DFT results

compound & symmetry & case & method & remark & ΔE$_f$ [eV] \\
\hline
HfTi3Cu2 & P4mm & neutral Ti vacancy (12-fold site), 24-atom cell, from the pure elements & r²SCAN & - & 3.02 \\
Y8As3Te4Se & R-3m & neutral As vacancy, 32-atom cell, from the pure elements & r2SCAN+SOC & doubtful: it includes the strain energy of another functional's geometry & 4.55 \\
MgCdIn$_4$O$_8$ & R3m & neutral indium vacancy (4-fold site), 28-atom cell, from the pure elements & PET-OMat-S (machine-learned potential) & - & 7.35 \\
MgAu$_5$Al & P4/mmm & neutral gold antisite on the magnesium site, 28-atom cell, from the pure elements & HSE & doubtful: it includes the strain energy of another functional's geometry & 1.71 \\
MnGa$_4$Al & I4/mcm & neutral hydrogen interstitial defect, 24-atom cell, from the pure elements & HSE & doubtful: it includes the strain energy of another functional's geometry & 0.85 \\
RbSbTe$_2$ & R$\bar{3}$m & neutral tellurium vacancy, 28-atom cell, from the pure elements & PET-MAD-S 1.6+D3(BJ) (machine-learned potential) & - & 2.22 \\
MgCuAs & P3m1 & neutral copper vacancy (7-fold site), 54-atom cell, from the pure elements & r2SCAN+rVV10 & - & -0.67 \\
silicon & P2$_1$/m & neutral single vacancy (site 3 of 9), 36-atom cell, from the pure elements & DFT-LDA & doubtful: it includes the strain energy of another functional's geometry & 2.90 \\